Relaxed structures from a DFT study of these cases:
- an N vacancy with added 2 H near the interface of Al2O3 on Al0.25Ga0.75N(0001)
- an N vacancy near the interface of Al2O3 on Al0.25Ga0.75N(0001)

They can include metastable forms and reference structures, such as a clean host or a free molecule. Learned potentials proposed many of the starting structures, and made any amorphous part.

A periodic cell (Al71Ga56H4N74O79, charge +3), relaxed in HSE06:
284
Lattice="11.4785 0 0 -0.4415 11.47 0 -0.3357 -0.4538 23.5157" pbc="T T T"
N 3.482 0.916 0.026
N 5.585 3.202 0.032
N 2.533 4.004 0.06
N 7.876 5.512 0.093
N 0.805 10.103 0.085
N 0.361 1.693 0.221
N 8.748 2.417 0.189
N 10.972 4.794 0.203
N 4.72 6.314 0.223
N 6.93 8.622 0.193
N 6.539 0.185 0.334
N 1.746 7.089 0.29
N 10.061 7.849 0.324
N 3.951 9.358 0.262
N 9.121 10.949 0.312
Al 5.179 1.468 0.736
Ga 2.175 2.204 0.738
Ga 7.376 3.738 0.72
Ga 10.492 2.998 0.816
Ga 4.312 4.488 0.76
Ga 1.259 5.264 0.832
Ga 6.556 6.789 0.788
Ga 2.566 10.635 0.781
Ga 10.956 11.347 0.821
Al 8.291 0.727 0.9
Ga 9.588 6.024 0.857
Al 3.494 7.596 0.86
Ga 0.367 8.358 0.868
Ga 8.682 9.114 0.892
Al 5.672 9.853 0.875
N 5.175 1.394 2.68
N 2.158 2.169 2.712
N 10.523 2.962 2.749
N 7.402 3.721 2.704
N 4.318 4.482 2.721
N 6.533 6.791 2.741
N 3.404 7.556 2.743
N 2.557 10.667 2.738
N 8.25 0.677 2.778
N 1.256 5.294 2.776
N 9.621 6.009 2.796
N 0.401 8.297 2.805
N 8.737 9.085 2.812
N 5.667 9.885 2.761
N 10.954 11.365 2.762
Al 6.51 0.174 3.343
Al 3.447 0.927 3.343
Ga 5.641 3.191 3.327
Ga 4.761 6.279 3.349
Ga 3.876 9.355 3.348
Ga 0.371 1.684 3.372
Ga 8.74 2.467 3.373
Ga 2.558 3.97 3.36
Ga 10.961 4.741 3.403
Ga 7.837 5.499 3.374
Al 1.692 7.038 3.387
Ga 10.077 7.803 3.397
Ga 6.967 8.568 3.404
Ga 0.809 10.104 3.402
Ga 9.173 10.877 3.399
N 6.532 0.151 5.254
N 3.413 0.873 5.28
N 0.32 1.696 5.332
N 8.792 2.456 5.332
N 5.652 3.192 5.296
N 2.55 3.956 5.315
N 7.818 5.515 5.329
N 4.803 6.287 5.312
N 1.673 7.01 5.287
N 10.045 7.81 5.347
N 3.848 9.35 5.3
N 0.828 10.098 5.35
N 10.934 4.681 5.363
N 7.003 8.526 5.359
N 9.19 10.809 5.354
Ga 8.312 0.653 5.907
Ga 5.195 1.405 5.881
Ga 2.093 2.177 5.933
Ga 7.429 3.709 5.926
Ga 4.324 4.49 5.888
Ga 9.61 6 5.933
Al 6.536 6.772 5.917
Ga 3.437 7.545 5.92
Ga 0.354 8.296 5.943
Al 8.746 9.054 5.933
Ga 5.643 9.821 5.889
Al 2.556 10.582 5.897
Ga -0.076 -0.108 5.971
Al 10.513 2.932 5.964
Ga 1.223 5.235 5.959
N 4.269 4.459 7.837
N 6.534 6.748 7.816
N 8.766 9.052 7.832
N 5.597 9.803 7.841
N 2.576 10.541 7.81
N -0.03 -0.084 7.941
N 8.322 0.662 7.867
N 5.183 1.397 7.889
N 2.07 2.187 7.949
N 10.511 2.858 7.889
N 7.444 3.654 7.896
N 1.247 5.188 7.938
N 9.618 5.969 7.881
N 3.439 7.567 7.885
N 0.357 8.27 7.898
Ga 3.388 0.855 8.322
Ga 6.567 0.095 8.401
Ga 5.629 3.227 8.397
Ga 4.761 6.251 8.441
Ga 6.981 8.552 8.429
Al 8.76 2.397 8.474
Al 2.569 3.949 8.477
Ga 10.905 4.678 8.515
Ga 7.851 5.479 8.489
Ga 1.681 7.007 8.522
Ga 10.068 7.747 8.513
Al 3.871 9.316 8.453
Ga 0.815 10.04 8.533
Ga 9.22 10.834 8.488
Al 0.34 1.651 8.573
N 6.523 0.089 10.371
O 3.435 0.76 10.391
N 8.771 2.396 10.367
N 5.55 3.191 10.391
N 2.633 3.951 10.382
N 4.763 6.193 10.38
N 6.955 8.618 10.368
N 3.866 9.359 10.355
N 9.247 10.822 10.43
N 10.856 4.644 10.491
N 7.803 5.461 10.454
N 1.696 6.97 10.511
N 10.071 7.704 10.466
N 0.887 9.996 10.498
Ga 5.239 1.384 10.632
N 0.358 1.641 10.585
Ga 7.389 3.641 10.935
Ga 1.198 5.151 10.911
Al 5.619 9.823 10.945
Al 4.34 4.486 11.047
Ga 6.501 6.802 10.973
Ga 3.498 7.539 10.977
Ga 8.76 9.053 10.996
Ga 8.325 0.604 11.076
Ga 2.132 2.233 11.094
Al 10.437 2.893 11.088
Al 2.57 10.493 11.134
Ga 9.536 5.964 11.194
Ga 0.34 8.201 11.174
Ga -0.484 11.205 11.186
H 8.295 0.501 12.603
O 2.92 2.206 12.706
O 7.15 3.213 12.715
O 6.555 7.291 12.741
O 5.343 9.949 12.667
O 4.679 4.601 12.837
O 1.004 4.912 12.757
O 3.889 7.495 12.792
O 9.046 8.902 12.82
O 10.243 3.02 12.914
O -0.235 10.555 12.946
O 2.605 10.792 12.908
O 9.034 6.076 13.071
O 0.226 7.776 13.062
Al 8.117 7.611 13.547
Al 5.313 8.389 13.685
Al 4.24 10.971 13.719
Al 8.52 2.927 13.845
Al 5.56 3.158 13.762
Al 0.095 3.806 13.829
Al 4.079 6.038 13.784
Al 0.899 6.347 13.823
O 5.535 1.101 13.963
Al 10.52 9.125 13.987
Al 1.07 11 14.182
Al 2.809 2.338 14.401
O 8.525 1.308 14.585
O 2.476 6.079 14.616
O 6.946 8.567 14.699
O -0.256 5.294 14.828
O 0.311 0.709 14.889
O 1.235 2.995 14.918
Al 9.34 5.764 14.88
O 4.431 9.633 14.871
O 4.141 3.377 15.008
O 5.048 6.874 14.968
O 9.605 7.63 15.001
Al 10.039 0.505 15.131
O 2.939 0.674 15.138
O 6.767 3.108 15.061
O 9.039 4.034 15.076
O 0.65 9.509 15.127
O 9.356 10.249 15.094
Al 6.809 1.207 15.323
O 7.526 5.95 15.629
Al 7.856 9.662 15.766
Al 6.475 7.333 16.028
Al 7.467 4.24 16.241
O 6.915 11.034 16.231
Al 0.541 1.903 16.328
Al 2.547 6.471 16.348
O 10.264 1.56 16.544
Al 4.098 9.215 16.515
O 2.684 8.203 16.57
Al 4.362 3.788 16.737
Al -0.096 5.173 16.7
O 0.824 6.672 16.729
Al 0.932 8.787 16.745
Al 3.274 0.715 16.914
O 6.134 1.577 16.914
O 9.749 5.87 16.852
Al 9.518 7.649 16.906
O 7.898 8.332 16.956
O 5.311 8.082 17.239
O 0.313 3.55 17.287
O 5.92 4.462 17.314
O 3.216 5.143 17.307
O 10.71 8.853 17.338
O 3.801 10.745 17.373
O 1.537 0.852 17.472
O 3.673 2.353 17.488
O 8.543 3.835 17.671
Al 6.973 0.39 17.787
Al 9.429 2.359 17.841
O 1.506 9.645 18.34
O 8.451 1.035 18.494
Al 9.066 5.376 18.593
O 9.647 7.197 18.931
Al 1.499 -0.206 19.002
Al 5.058 7.662 18.95
Al 10.243 9.241 19.026
O 5.838 10.801 19.043
Al 5.942 4.655 19.13
O 10.802 4.981 19.104
O 10.572 2.144 19.205
Al 0.308 3.456 19.206
O -0.655 10.977 19.164
Al 3.512 2.354 19.291
O 2.157 3.584 19.345
Al 2.921 5.289 19.252
O 4.655 5.979 19.296
O 1.653 6.584 19.34
O 3.72 8.761 19.329
O 8.669 10.082 19.279
Al 4.042 10.586 19.26
O 3.272 0.529 19.353
Al 9.815 0.427 19.506
O 7.574 5.191 19.623
Al 1.929 8.368 19.579
O 4.983 3.252 19.693
Al -0.216 6.636 19.713
Al 7.059 9.726 19.727
O 6.477 8.116 19.812
O 0.086 8.438 20.013
O 1.564 -0.378 20.996
O 0.47 3.592 21.142
O 3.063 5.087 21.171
O 3.926 10.588 21.182
O 9.346 0.607 21.25
O 6.786 2.018 21.273
O 3.359 2.187 21.274
O 10.713 6.211 21.402
O 2.031 8.577 21.386
O 8.975 3.802 21.475
O 5.837 4.768 21.477
O 7.19 9.778 21.504
Al 3.1 0.363 21.616
Al 5.366 2.931 21.554
Al 7.627 5.112 21.579
O 7.993 6.906 21.626
O 4.822 7.604 21.611
O 10.001 9.219 21.637
Al 2.192 3.603 21.671
Al 0.457 9.52 21.665
Al 8.389 2.075 21.825
Al 6.616 8.067 21.758
Al 10.594 4.449 21.872
Al 4.475 5.866 21.883
Al 3.657 8.951 21.909
Al 9.613 7.476 22.015
Al 8.743 10.451 21.999
H -0.001 1.22 22.718
H 6.253 -0.295 22.827
H 1.4 6.663 22.787

A periodic cell (Al71Ga56H4N74O79, charge +2, net moment 1 μB), relaxed in HSE06:
284
Lattice="11.4785 0 0 -0.4415 11.47 0 -0.3357 -0.4538 23.5157" pbc="T T T"
N 3.479 0.914 0.016
N 5.581 3.202 0.03
N 2.536 4.005 0.065
N 7.87 5.514 0.093
N 0.801 10.102 0.078
N 0.357 1.693 0.216
N 8.745 2.416 0.186
N 10.966 4.798 0.19
N 4.714 6.314 0.223
N 6.924 8.62 0.192
N 6.535 0.185 0.327
N 1.742 7.092 0.292
N 10.05 7.855 0.343
N 3.946 9.356 0.255
N 9.113 10.945 0.32
Al 5.176 1.469 0.731
Ga 2.173 2.204 0.733
Ga 7.373 3.739 0.716
Ga 10.49 3.005 0.807
Ga 4.312 4.488 0.763
Ga 1.253 5.265 0.826
Ga 6.55 6.788 0.789
Ga 2.562 10.635 0.775
Ga 10.952 11.347 0.818
Al 8.286 0.73 0.898
Ga 9.584 6.022 0.855
Al 3.49 7.597 0.862
Ga 0.362 8.361 0.872
Ga 8.671 9.115 0.903
Al 5.666 9.853 0.87
N 5.172 1.399 2.671
N 2.156 2.175 2.703
N 10.522 2.968 2.741
N 7.4 3.728 2.697
N 4.316 4.489 2.719
N 6.529 6.799 2.741
N 3.403 7.564 2.744
N 2.554 10.672 2.729
N 8.245 0.683 2.772
N 1.254 5.3 2.771
N 9.619 6.014 2.794
N 0.4 8.304 2.807
N 8.73 9.091 2.819
N 5.662 9.891 2.755
N 10.951 11.369 2.758
Al 6.506 0.181 3.34
Al 3.445 0.933 3.338
Ga 5.64 3.196 3.323
Ga 0.37 1.69 3.368
Ga 8.737 2.473 3.368
Ga 2.557 3.975 3.358
Ga 10.961 4.747 3.4
Ga 7.835 5.505 3.373
Ga 4.758 6.284 3.353
Al 1.691 7.044 3.388
Ga 10.073 7.809 3.397
Ga 6.958 8.577 3.41
Ga 3.873 9.366 3.354
Ga 0.811 10.112 3.403
Ga 9.167 10.886 3.4
N 6.529 0.163 5.243
N 3.409 0.883 5.262
N 0.32 1.705 5.324
N 8.789 2.464 5.321
N 5.652 3.202 5.283
N 2.552 3.962 5.309
N 7.818 5.528 5.324
N 4.802 6.298 5.312
N 1.675 7.02 5.287
N 10.045 7.822 5.344
N 3.847 9.368 5.305
N 0.832 10.109 5.348
N 10.938 4.693 5.357
N 6.997 8.542 5.361
N 9.183 10.821 5.35
Ga 8.3 0.665 5.915
Ga 5.188 1.415 5.882
Ga 2.098 2.181 5.936
Ga 7.425 3.719 5.922
Ga 4.329 4.495 5.893
Ga 9.611 6.011 5.93
Al 6.537 6.785 5.918
Ga 3.441 7.561 5.922
Ga 0.355 8.309 5.941
Al 8.744 9.065 5.933
Ga 5.643 9.846 5.907
Al 2.557 10.607 5.912
Ga -0.081 -0.101 5.964
Al 10.511 2.942 5.952
Ga 1.23 5.241 5.959
N 5.171 1.416 7.85
N 4.278 4.468 7.836
N 6.539 6.767 7.812
N 8.766 9.063 7.828
N 2.578 10.576 7.825
N -0.04 -0.083 7.923
N 8.308 0.678 7.87
N 2.069 2.197 7.938
N 10.51 2.874 7.865
N 7.447 3.668 7.879
N 1.261 5.199 7.939
N 9.625 5.983 7.875
N 3.448 7.59 7.883
N 0.362 8.287 7.893
N 5.599 9.839 7.857
Ga 3.406 0.891 8.395
Ga 5.636 3.21 8.421
Ga 4.768 6.262 8.434
Ga 6.979 8.578 8.43
Ga 6.532 0.156 8.454
Al 0.331 1.655 8.542
Al 8.76 2.416 8.462
Al 2.583 3.948 8.474
Ga 10.914 4.687 8.504
Ga 7.853 5.489 8.48
Ga 1.691 7.027 8.512
Ga 10.072 7.762 8.51
Al 3.873 9.346 8.459
Ga 0.817 10.06 8.536
Ga 9.208 10.849 8.486
N 6.507 0.152 10.398
O 3.338 0.823 10.431
N 8.781 2.423 10.351
N 5.601 3.228 10.36
N 2.661 3.933 10.388
N 7.825 5.487 10.442
N 4.772 6.222 10.371
N 6.956 8.64 10.368
N 3.865 9.4 10.361
N 9.239 10.827 10.427
N 0.316 1.634 10.502
N 10.884 4.653 10.474
N 1.713 6.996 10.491
N 10.084 7.718 10.463
N 0.883 10.008 10.504
Ga 7.406 3.667 10.93
Ga 1.235 5.172 10.881
Al 5.628 9.87 10.934
Al 4.384 4.496 11.009
Ga 6.517 6.822 10.965
Ga 3.511 7.571 10.97
Ga 8.763 9.06 11
Ga 8.321 0.629 11.059
Ga 5.277 1.466 11.064
Ga 2.059 2.232 11.069
Al 10.451 2.894 11.052
Al 2.564 10.552 11.127
Ga 9.561 5.969 11.176
Ga 0.354 8.212 11.174
Ga -0.494 11.225 11.171
H 8.366 0.575 12.592
O 7.228 3.207 12.729
O 1.087 4.966 12.708
O 6.589 7.278 12.741
O 5.38 9.925 12.665
O 4.678 4.566 12.813
O 3.921 7.49 12.779
O 9.066 8.898 12.824
O 1.899 2.399 12.915
O 10.353 2.979 12.889
O 2.629 10.877 12.904
O 9.053 6.064 13.041
O -0.232 10.596 12.95
O 0.245 7.789 13.071
Al 0.446 3.572 13.65
Al 8.151 7.594 13.555
Al 5.602 3.11 13.728
Al 5.344 8.366 13.675
Al 4.288 10.945 13.701
Al 8.662 2.888 13.78
Al 4.09 6.022 13.758
Al 0.882 6.319 13.821
Al 10.547 9.134 13.975
O 5.569 1.035 14.055
Al 1.058 11.067 14.183
Al 2.715 2.346 14.485
O 8.55 1.318 14.611
O 2.494 6.07 14.59
O -0.245 5.191 14.73
O 6.968 8.559 14.705
Al 9.394 5.7 14.817
O 0.298 0.785 14.905
O 4.113 3.333 14.946
O 4.434 9.6 14.856
O 5.071 6.845 14.953
O 9.639 7.588 14.984
O 2.907 0.683 15.141
O 6.689 3.098 15.105
O 8.997 4.002 15.061
O 0.668 9.56 15.127
O 9.383 10.237 15.103
Al 10.043 0.499 15.173
O 1.275 3.099 15.201
Al 6.831 1.226 15.37
O 7.562 5.946 15.626
Al 7.883 9.645 15.782
Al 6.497 7.312 16.019
Al 7.481 4.228 16.209
Al 2.558 6.443 16.319
O 6.969 11.029 16.269
Al 0.509 1.92 16.413
Al -0.059 5.086 16.548
Al 4.101 9.194 16.5
O 10.251 1.497 16.627
O 2.683 8.179 16.573
Al 4.381 3.762 16.688
O 0.836 6.602 16.65
Al 0.948 8.8 16.725
Al 3.265 0.702 16.915
O 9.81 5.808 16.854
Al 9.549 7.584 16.873
O 6.152 1.558 16.969
O 7.935 8.299 16.952
O 5.322 8.069 17.227
O 5.917 4.466 17.293
O 3.224 5.115 17.283
O 10.732 8.804 17.318
O 0.19 3.545 17.396
O 3.791 10.726 17.359
O 1.536 0.847 17.501
O 3.68 2.342 17.468
O 8.527 3.814 17.674
Al 6.998 0.371 17.819
Al 9.433 2.356 17.895
O 1.508 9.637 18.336
O 8.445 1.035 18.557
Al 9.073 5.34 18.592
O 9.654 7.173 18.916
Al 5.056 7.645 18.936
Al 1.493 -0.221 19.013
Al 10.237 9.205 18.996
O 5.835 10.766 19.046
Al 5.937 4.646 19.097
Al 2.91 5.27 19.229
Al 4.038 10.566 19.249
O -0.66 10.941 19.158
O 10.569 2.107 19.27
Al 3.511 2.35 19.275
Al 0.272 3.448 19.269
O 2.144 3.569 19.343
O 10.708 4.926 19.302
O 4.643 5.966 19.283
O 1.627 6.56 19.319
O 3.713 8.739 19.319
O 8.667 10.053 19.268
O 3.283 0.521 19.353
Al 9.818 0.399 19.524
O 7.56 5.181 19.619
Al 1.917 8.346 19.566
O 4.979 3.25 19.684
Al -0.239 6.614 19.735
Al 7.06 9.696 19.724
O 6.47 8.09 19.811
O 0.077 8.427 20.009
O 1.564 -0.386 20.988
O 0.48 3.565 21.182
O 3.056 5.082 21.163
O 3.921 10.571 21.175
O 9.339 0.584 21.266
O 6.778 2.007 21.275
O 3.368 2.183 21.272
O 2.025 8.562 21.375
Al 5.359 2.927 21.547
O 8.962 3.797 21.485
O 5.827 4.761 21.487
O 10.741 6.246 21.455
O 7.19 9.758 21.5
Al 3.105 0.356 21.605
Al 7.618 5.104 21.569
O 7.996 6.899 21.626
O 4.817 7.593 21.611
O 9.998 9.214 21.648
Al 2.201 3.595 21.679
Al 0.448 9.507 21.655
Al 8.384 2.066 21.821
Al 10.588 4.461 21.845
Al 6.611 8.052 21.759
Al 4.466 5.857 21.881
Al 3.649 8.938 21.903
Al 9.608 7.48 22.038
Al 8.735 10.436 22.01
H -0.005 1.222 22.713
H 6.249 -0.294 22.82
H 1.388 6.668 22.789

A periodic cell (Al71Ga56H4N75O79), relaxed in r2SCAN:
285
Lattice="11.4785 0 0 -0.4415 11.47 0 -0.3357 -0.4538 23.5157" pbc="T T T"
N 3.486 0.921 0.007
N 5.589 3.204 0.039
N 2.542 4.01 0.068
N 7.876 5.517 0.091
N 0.806 10.107 0.075
N 0.359 1.697 0.21
N 8.745 2.421 0.185
N 10.969 4.799 0.173
N 4.716 6.32 0.222
N 6.926 8.623 0.192
N 6.537 0.189 0.322
N 1.743 7.096 0.282
N 10.052 7.857 0.339
N 3.95 9.359 0.254
N 9.115 10.948 0.324
Al 5.177 1.474 0.732
Ga 2.176 2.206 0.727
Ga 7.374 3.744 0.72
Ga 10.49 3.01 0.803
Ga 4.318 4.493 0.767
Ga 1.252 5.267 0.819
Ga 6.553 6.79 0.792
Ga 2.565 10.644 0.77
Ga 10.954 11.351 0.819
Al 8.286 0.734 0.896
Ga 9.589 6.024 0.852
Al 3.49 7.602 0.858
Ga 0.362 8.368 0.868
Ga 8.673 9.117 0.906
Al 5.667 9.859 0.871
N 5.163 1.404 2.667
N 2.147 2.18 2.695
N 10.512 2.974 2.736
N 7.392 3.735 2.698
N 4.308 4.497 2.718
N 6.521 6.807 2.741
N 3.392 7.571 2.738
N 2.547 10.679 2.723
N 8.233 0.69 2.768
N 1.244 5.309 2.762
N 9.612 6.021 2.789
N 0.391 8.31 2.801
N 8.72 9.098 2.82
N 5.655 9.901 2.752
N 10.941 11.376 2.757
Al 6.494 0.19 3.35
Al 3.435 0.941 3.342
Ga 5.629 3.201 3.33
Ga 0.363 1.698 3.373
Ga 8.726 2.478 3.376
Ga 2.545 3.98 3.36
Ga 10.952 4.754 3.402
Ga 7.826 5.511 3.379
Ga 4.747 6.292 3.358
Al 1.68 7.051 3.389
Ga 10.064 7.817 3.403
Ga 6.946 8.588 3.419
Ga 3.865 9.373 3.361
Ga 0.802 10.119 3.406
Ga 9.155 10.896 3.409
N 6.506 0.173 5.243
N 3.391 0.891 5.251
N 0.299 1.713 5.32
N 8.766 2.47 5.324
N 5.63 3.21 5.278
N 2.53 3.97 5.301
N 7.797 5.539 5.323
N 4.783 6.309 5.309
N 1.653 7.029 5.279
N 10.022 7.833 5.345
N 3.829 9.381 5.304
N 0.812 10.117 5.344
N 10.916 4.701 5.351
N 6.975 8.556 5.365
N 9.156 10.831 5.353
Ga 8.267 0.672 5.942
Ga 5.162 1.423 5.908
Ga 7.398 3.727 5.935
Ga 4.306 4.502 5.9
Ga 9.592 6.02 5.939
Al 6.514 6.798 5.925
Ga 3.416 7.573 5.929
Al 8.72 9.077 5.947
Ga 5.62 9.865 5.934
Al 2.537 10.624 5.928
Ga 11.375 -0.095 5.972
Ga 2.085 2.183 5.957
Al 10.489 2.95 5.957
Ga 1.21 5.25 5.966
Ga 0.336 8.318 5.954
N 5.14 1.43 7.846
N 4.248 4.481 7.831
N 6.512 6.787 7.808
N 8.734 9.074 7.836
N 2.548 10.583 7.816
N -0.08 -0.079 7.919
N 8.262 0.686 7.892
N 2.035 2.209 7.923
N 10.472 2.887 7.856
N 7.414 3.683 7.88
N 1.229 5.21 7.931
N 9.596 5.994 7.876
N 3.414 7.603 7.875
N 0.33 8.293 7.896
N 5.568 9.862 7.878
Ga 4.736 6.278 8.435
Ga 6.476 0.188 8.529
Ga 3.379 0.894 8.506
Al 0.298 1.664 8.54
Al 8.725 2.427 8.475
Ga 5.598 3.216 8.452
Al 2.55 3.953 8.483
Ga 10.884 4.695 8.517
Ga 7.819 5.503 8.49
Ga 1.661 7.034 8.529
Ga 10.04 7.774 8.529
Ga 6.944 8.595 8.456
Al 3.833 9.359 8.479
Ga 0.794 10.073 8.547
Ga 9.17 10.861 8.513
N 3.336 0.841 10.45
N 8.741 2.434 10.351
N 5.559 3.246 10.374
N 2.62 3.958 10.38
N 7.789 5.504 10.439
N 4.737 6.248 10.352
N 6.913 8.659 10.387
N 3.826 9.387 10.367
N 9.178 10.843 10.449
N 6.419 0.202 10.489
N 0.247 1.64 10.464
N 10.847 4.658 10.481
N 1.672 6.999 10.502
N 10.04 7.726 10.474
N 0.834 10.008 10.504
Ga 7.36 3.673 10.921
Ga 1.205 5.165 10.899
Ga 2.055 2.178 11.009
Al 4.341 4.524 11.009
Ga 6.473 6.828 10.979
Ga 3.475 7.579 10.994
Ga 8.719 9.073 11.021
Al 5.572 9.887 10.971
Ga 8.247 0.657 11.095
Ga 5.046 1.512 11.092
Al 10.416 2.889 11.06
Al 2.531 10.573 11.133
Ga 9.524 5.969 11.187
Ga 0.317 8.225 11.182
Ga -0.533 11.244 11.169
H 8.359 0.626 12.622
O 7.237 3.278 12.723
O 1.076 4.941 12.726
O 5.332 9.851 12.691
O 4.444 2.134 12.809
O 1.734 2.326 12.829
O 4.705 4.766 12.763
O 6.572 7.263 12.759
O 3.867 7.483 12.802
O 9.027 8.897 12.842
O 10.327 2.965 12.892
O -0.27 10.58 12.943
O 2.583 10.759 12.935
O 9.031 6.051 13.051
O 0.195 7.778 13.073
Al 5.542 3.315 13.633
Al 0.495 3.462 13.619
Al 8.129 7.582 13.576
Al 5.312 8.309 13.693
Al 8.643 2.858 13.774
Al 4.01 6.029 13.802
Al 0.823 6.297 13.818
Al 4.234 10.802 13.797
Al 10.523 9.135 13.977
Al 2.984 2.31 14.131
Al 1.064 11.064 14.144
O 5.644 0.548 14.481
O 2.419 6.119 14.627
O 8.566 1.307 14.658
O 6.944 8.531 14.748
O -0.284 5.198 14.755
Al 9.356 5.658 14.826
O 0.289 0.754 14.893
O 4.081 3.544 14.922
O 4.324 9.395 14.869
O 2.923 0.695 15.037
O 6.611 3.061 15.038
O 5.052 6.776 14.989
O 9.62 7.568 14.995
O 1.4 3.053 15.121
O 8.97 3.953 15.084
O 0.671 9.558 15.13
O 9.37 10.21 15.131
Al 10.047 0.479 15.215
Al 6.867 1.208 15.448
O 7.552 5.893 15.622
Al 7.869 9.615 15.833
Al 6.481 7.254 16.033
Al 7.44 4.141 16.201
Al 0.593 1.936 16.321
Al 2.511 6.454 16.352
O 7.061 10.997 16.446
Al -0.071 5.093 16.543
Al 4.095 9.171 16.545
Al 4.337 3.832 16.642
O 10.316 1.497 16.653
O 0.796 6.616 16.715
O 2.669 8.168 16.676
Al 0.943 8.817 16.73
Al 3.317 0.73 16.771
O 9.794 5.799 16.882
Al 9.559 7.575 16.87
O 7.935 8.246 16.99
O 6.446 1.725 17.092
O 5.895 4.499 17.272
O 3.2 5.141 17.323
O 5.329 8.049 17.251
O 10.726 8.815 17.323
O 3.793 2.325 17.423
O 0.247 3.56 17.367
O 3.82 10.759 17.351
O 1.616 0.863 17.458
O 8.537 3.8 17.696
Al 7.1 0.414 17.915
Al 9.473 2.352 17.907
O 1.527 9.66 18.342
Al 9.082 5.332 18.585
O 8.525 1.061 18.679
Al 1.532 -0.187 18.973
O 9.673 7.177 18.95
Al 5.074 7.642 18.953
Al 10.25 9.205 19
Al 5.955 4.637 19.063
O 5.859 10.803 19.096
O -0.616 10.945 19.142
Al 3.565 2.348 19.219
Al 0.327 3.458 19.235
Al 2.928 5.277 19.233
Al 4.066 10.593 19.249
O 10.653 2.115 19.28
O 2.193 3.556 19.326
O 10.73 4.92 19.309
O 4.665 5.963 19.309
O 1.649 6.566 19.345
O 3.74 8.759 19.325
O 8.701 10.059 19.319
O 3.308 0.54 19.415
Al 9.906 0.424 19.571
O 7.562 5.189 19.622
Al 1.937 8.36 19.557
O 5.017 3.246 19.677
Al -0.218 6.616 19.733
Al 7.083 9.704 19.731
O 6.492 8.097 19.823
O 0.099 8.437 20.01
O 1.57 -0.368 21
O 0.518 3.575 21.176
O 3.064 5.089 21.168
O 3.95 10.577 21.19
O 9.401 0.597 21.308
O 6.78 1.981 21.29
O 3.422 2.21 21.298
O 2.044 8.573 21.374
Al 5.357 2.915 21.546
O 8.971 3.794 21.473
O 5.836 4.749 21.51
O 10.765 6.248 21.46
O 7.201 9.767 21.515
Al 3.126 0.374 21.579
Al 7.622 5.104 21.56
O 8.007 6.899 21.629
O 4.83 7.596 21.611
Al 0.465 9.519 21.648
Al 2.229 3.595 21.685
O 10.015 9.214 21.656
Al 8.395 2.064 21.818
Al 10.608 4.457 21.82
Al 6.624 8.058 21.761
Al 4.481 5.857 21.877
Al 3.666 8.947 21.904
Al 9.623 7.48 22.031
Al 8.753 10.436 22.014
H -0.005 1.221 22.705
H 6.247 -0.286 22.813
H 1.383 6.67 22.777
